* InGaPSb [Pmm2], +2% biaxial strain in the (001) plane, other dimensions held: B3PW91 (remark: doubtful: the run may have ended in a false, metastable or unconverged electronic or spin state) calculated energy band gap 0.40 eV
* Ga7AlP2As6 [R3], -1.2% biaxial strain in the (0001) plane: GGA-PBEsol perpendicular strain ε_⊥ along the (0001) normal 0.704 %
* TaNbO4 (tantalum niobium oxide) [No. 65], at 12 GPa: GGA-PBEsol a 6.882 Å, lattice constant b 6.892 Å, c lattice constant 2.833 Å, density 8.350 g/cc, mean distance to the closest neighbouring atom 1.979 Å, minimum distance from O to its nearest neighbors 1.969 Å
* Ni-Ag-In compound NiAg2In [No. 156], at 2 GPa: GGA-PBE density of electronic states g(E) within roughly 0.2 eV on either side of the Fermi level 0.520 states/eV per atom, mean Fermi velocity ⟨v_F⟩ 5.571 10⁵ m/s